Computed values

At the HSE06@PBE level, NaInS2 [No. 166] (biaxially strained by +2% in the (0001) plane) shows a theoretical band gap of 2.81 eV. Experiment gives unstrained NaInS2 (R-3m) a band gap of 2.3 eV.

According to GFN1-xTB (tight binding), Ge5C7 [No. 8] (-2.25% biaxial strain in (010), no Poisson relaxation) has a theoretical band gap of 0.00 eV.

At the PBEsol level, CdS [No. 156] (biaxially strained by +1.5% in the (0001) plane) shows a theoretical band gap of 0.93 eV. Measurements on unstrained CdS (hexagonal, P63mc) find a band gap of 2.53 eV.

According to HSEsol, Sr2ZrTiO6 [No. 123] has a theoretical band gap of 3.22 eV.

According to PBE, Li2ScInO4 [No. 119] has a theoretical band gap of 2.83 eV.

At the PBEsol level, Fe3CoB4 [No. 21] shows a theoretical band gap of 0.00 eV.

According to HSE06@PBE, a sheet of BiTeI (+0.75% biaxial strain in its plane) has a theoretical band gap of 1.99 eV.

According to r2SCAN, IrCu [No. 65] has a theoretical band gap of 0.00 eV.